Na2GeOsO6 (P1) by r2SCAN meta-GGA => formation energy -1.6 eV per atom
K2DyTmS4 (P2/m) by r²SCAN+rVV10 => formation energy -2.2 eV per atom
P4Rb6Tc (No. 186) by r²SCAN+rVV10 => formation energy -0.5 eV per atom
BO4V2 (No. 14) by r²SCAN+U => formation energy -2.5 eV per atom
CoV5 (No. 65) by r2SCAN meta-GGA => formation energy -0.1 eV per atom
GaLa4Pd3 (No. 25) by r2SCAN meta-GGA => formation energy -0.8 eV per atom
Br8CdCs3Tl3 (No. 166) by r²SCAN+rVV10 => formation energy -1.4 eV per atom
GaGeSe3 (No. 162) by r²SCAN+rVV10 => formation energy -0.4 eV per atom
AgLi5Se3 (No. 15) by r2SCAN meta-GGA => formation energy -1.2 eV per atom
I6K3O18Sc (No. 2) by r2SCAN meta-GGA => formation energy -1.0 eV per atom
O9P3Pd (No. 9) by r2SCAN meta-GGA => formation energy -1.9 eV per atom
Cu2LaO4Sb2Se2 (No. 139) by r²SCAN+rVV10 => formation energy -1.5 eV per atom
AlNbPt2 (No. 123) by r2SCAN meta-GGA => formation energy -0.9 eV per atom
CoCsI4Tl (No. 11) by r²SCAN+U+rVV10 => formation energy -0.8 eV per atom
Tl3PuCl6 (P21/c) by r²SCAN+U => formation energy -1.7 eV per atom
CsIrOsP2 (No. 119) by r2SCAN meta-GGA => formation energy -0.7 eV per atom
C9H10ClFO2S (P-1) by r²SCAN+rVV10 => formation energy -0.3 eV per atom
BaF5Pd (No. 15) by r2SCAN meta-GGA => formation energy -2.7 eV per atom
NaCl5 (Cm) by r²SCAN+rVV10 => formation energy -0.8 eV per atom
Ba3Fe2O9Te (No. 186) by r²SCAN+U => formation energy -2.3 eV per atom
CrLi4NbO12W2 (No. 1) by r²SCAN+U => formation energy -2.5 eV per atom
ClCu6IrO8 (No. 225) by r2SCAN meta-GGA => formation energy -0.8 eV per atom
ordered CoAs0.25P0.75 (No. 6) by r2SCAN meta-GGA => formation energy -0.4 eV per atom
K2O7Zn6 (No. 136) by r2SCAN meta-GGA => formation energy -1.6 eV per atom
Br3Ce2N (No. 88) by r²SCAN+U => formation energy -2.2 eV per atom
Cu3Ga2MnSe6 (No. 43) by r2SCAN meta-GGA => formation energy -0.6 eV per atom
Kurrol's salt (sodium metaphosphate) (No. 14) by r2SCAN meta-GGA => formation energy -2.4 eV per atom [experiment: NaPO3 (phase not stated): formation enthalpy -288.6 kcal/mol, or -2.503 eV/atom (298 K)]
Ir6NiW5 (No. 71) by r2SCAN meta-GGA => formation energy -0.2 eV per atom
Cl8CrSn2Tl (No. 2) by r²SCAN+U+rVV10 => formation energy -1.2 eV per atom
Mn5Cr4O12 (P-1) by r²SCAN+U => formation energy -2.2 eV per atom
FeO6Pb2Zn (No. 146) by r²SCAN+U => formation energy -1.3 eV per atom
B24Ca3Y (No. 65) by r2SCAN meta-GGA => formation energy -0.5 eV per atom